crystal, symmetry, system, functional, e²qQ/h for ⁶⁹Ga [MHz], asymmetry of the EFG tensor, atomic spin population (Voronoi partitioning) [electrons], atomic s spin population ρ_s (PAW sphere) [electrons], p-orbital spin population in the atom's PAW sphere [electrons], atomic d spin population ρ_d (PAW sphere) [electrons]
wurtzite GaN, P63mc, "Ca on Ga's site next to Fe on Ga's site, charge 0, spin 2, about Cs symmetry, nucleus: Ga with 4 N at 1.93 to 1.98 Å, 3.13 Å from the atom with the most spin, mean of 2 alike", HSE06 hybrid DFT, 13.5, 0.15, 0.005, 0.002, 0.002, 0.001